DFT results

We ran DD-PBE0 on HSE06 geometries on S_P–S_P in GaP (charge +1, spin 1/2, about C2v symmetry, nucleus: P with 4 Ga at 2.35 to 2.36 Å, 9.7 Å from the atom with the most spin, mean of 4 alike) (remark: this charge is never the stable one; the isotropic part lacks core polarization) and found that its A_iso(³¹P) is 9.44 MHz and its axial hyperfine parameter b of phosphorus-31 (with A∥ = a + 2b) is 0.22 MHz.